According to rSCAN, BiCa<sub>4</sub>SbO in Cmcm (remark: doubtful: it includes the strain energy of another functional's geometry) has an excess enthalpy over a mechanical mixture of I4/mmm Ca<sub>4</sub>Sb<sub>2</sub>O and I4/mmm Ca<sub>4</sub>Bi<sub>2</sub>O of 1.195 meV atom⁻¹.